Computed values

[optPBE-vdW] TaVN (space group P3m1), (11-20) surface, 4.5 Å film: vacuum work function = 3.89 eV